Calculations on a defect pair of an interstitial H atom and a substitutional Au dopant in Si (charge 0, spin 1, about Cs symmetry, nucleus: Si with 4 Si at 2.36 to 2.37 Å, 6.01 Å from the atom with the most spin, mean of 2 alike) with HSE06 (remark: the ground state is unsure) yield a Voronoi spin population of the atom of 0.032 electrons, a s-orbital spin population in the atom's PAW sphere of 0.003 electrons, a local p-channel spin population (PAW-sphere projection) of 0.013 electrons and a Nd↑ − Nd↓ in the atom's PAW sphere of 0.001 electrons. With DD-PBE0 on HSE06 geometries, we obtain for a defect pair of an interstitial H atom and an interstitial F atom in alpha-quartz SiO₂ [#154] (charge +1, spin 1/2, about C1 symmetry, nucleus: Si with 4 O at 1.60 to 1.81 Å and 1 F at 1.63 Å, 1.81 Å from the atom with the most spin) (remark: HSE06, which gave the structure, may spread the hole too far) a Voronoi spin population of the atom of -0.010 electrons. With r2SCAN on HSE06 geometries, we obtain for a defect pair of an O vacancy defect and Si incorporated on the Hf sublattice in baddeleyite-type HfO₂ (charge -1, spin 1/2, on the O site with 3 Hf at a mean 2.08 Å, about C1 symmetry, nucleus: Si with 2 O at 1.70 to 1.74 Å and 1 Hf at 2.75 Å, part of the defect and with the most spin) a Voronoi spin population of the atom of 0.511 electrons. Calculations on F incorporated on the C sublattice in 4H-SiC [#186] (4H polytype, charge +2, spin 1/2, on the quasi-cubic site of C, about Cs symmetry, nucleus: Si with 4 C at 1.87 to 1.89 Å, 3.08 Å from the atom with the most spin) with HSE06 (remark: this charge is never the stable one) yield a Voronoi spin population of the atom of 0.010 electrons, a s-orbital spin population in the atom's PAW sphere of 0.003 electrons, a local p-channel spin population (PAW-sphere projection) of 0.001 electrons and a Nd↑ − Nd↓ in the atom's PAW sphere of 0.001 electrons. Calculations on a defect pair of a N vacancy defect and P incorporated on the Si sublattice in β-Si₃N₄ [#176] (charge -1, spin 1/2, on the N site with 3 Si at a mean 1.74 Å, about C1 symmetry, nucleus: Si with 4 N at 1.72 to 1.74 Å, 5.4 Å from the atom with the most spin) with PBEsol on HSE06 geometries (remark: this charge is never the stable one) yield a Voronoi spin population of the atom of 0.010 electrons.